DFT results

| compound | case | functional | remark | ⟨N_cat⟩ of N | average nearest-neighbor bond length of N [Å] | average Bader charge of N [e] | closest N-to-O-vacancy distance [Å] | minimum distance between nitrogen atoms [Å] | shortest distance from O vacancy to N [Å] |
|---|---|---|---|---|---|---|---|---|---|
| t-Hf0.5Zr0.5O2 (101) slab in vacuum (P42/nmc, 6 cation layers) | indexed on a 3.6 × 3.6 × 5.2 Å cell, Hf and Zr in alternate planes, with 2 H2O taken up on each face, doped with 2 N for O and 1 O vacancy per 45 Å² cell, dopants in the second cation layer at the face with the higher vacuum level before doping | r2SCAN+rVV10 | not checked against measurements; includes a lasting rearrangement of the host | 4 | 2.145 | -1.71 | 2.32 | 2.72 | 3.43 |